Calculated properties

1. orthorhombic BaSmGe2 (space group No. 63): PET-OMat-S (machine-learned potential) lowest Γ-point phonon frequency excluding acoustic modes (imaginary reported as negative) 54.46 cm⁻¹
2. trigonal Mo5RhPt2 (space group No. 156): MACE-MPA-0 (machine-learned potential) volume per atom 16 Å^3/atom
3. triclinic C30H12S4 (space group No. 2): rVV10 volume per atom 11 Å^3/atom
4. Cs2KRbMg2Cd2Sb4 (space group Fmm2), +2.4% uniaxial strain along [100], other dimensions held: LAK average electron effective mass 0.18 m_0
5. ZrScRu7 (space group Cm): PBEsol density of electronic states g(E) within roughly 0.2 eV on either side of the Fermi level 1.046 states/eV per atom
6. cubic Ca2AlTaO6 (space group No. 225): SevenNet-0+D3(BJ) (machine-learned potential) modulus of rigidity (Hill average) 100.5 GPa, Young's modulus (Voigt–Reuss–Hill average) 255.1 GPa, C11 325.2 GPa, C12 113.5 GPa, C44 97.08 GPa, Poisson's ratio from the Hill-averaged bulk and shear moduli 0.269
7. tetragonal LiAgPb2Te2F2 (space group No. 115): PET-MAD-S 1.6 (machine-learned potential) C44 8.63 GPa, Poisson's ratio from the Hill-averaged bulk and shear moduli 0.370, longitudinal sound speed in the polycrystalline material 2.922 km s⁻¹, v_t (polycrystal) 1.325 km s⁻¹, Debye temperature from elastic constants 157.6 K
8. γ′-Ni3Al, ε_biax = -2% in the (001) plane: PBEsol density ρ 7.864 g/cm^3, average nearest-neighbor distance ⟨d_NN⟩ 2.439 Å, shortest Al nearest-neighbour distance 2.439 Å, longest Al bond length in the first coordination shell 2.495 Å, ε_⊥ (normal to the (001) plane) 2.448 % [experiment: unstrained Ni3Al (Pm-3m): density 7.5 g/cm³]
9. orthorhombic Al5P2Bi3 (space group No. 44): PBEsol E_f -0.1 eV/atom
10. orthorhombic TiAlCr2N4 (space group No. 25), pressure: 4.5 GPa: HSE06 magnetic moment per atom 0.6 Bohr magnetons per atom
11. Ag6SO6 (space group R-3): HSE06 calculated direct gap E_g,dir 1.477 eV
12. B20 MnSi (space group P213), -1% biaxial strain in the (110) plane: r2SCAN density of electronic states g(E) within roughly 0.2 eV on either side of the Fermi level 0.449 states/eV per atom, degree of spin polarisation around E_F 6.72 %, maximum local spin moment 2.153 μ_B [experiment: unstrained MnSi (B20, P213): ordered moment 0.4 μB (for Mn, approximate, low-temperature helical phase)]
13. trigonal PtAgB2F8 (space group No. 164): r2SCAN E_f -2.1 eV/atom
14. orthorhombic SrSn2Se3 (space group No. 71), +2.4% strain along the [010] axis, no transverse cell relaxation: r2SCAN strain energy E_s 5.623 meV/atom, σ (uniaxial, tension positive) 2.547 GPa
15. In4Ga2Se5S (space group P3m1): vdW-DF hole effective mass (harmonic mean over directions) 0.266 m_0
16. tetragonal Mg2AuInS4 (space group No. 121), ε_biax = +3% in the (001) plane: r2SCAN volume per atom 24 Å^3/atom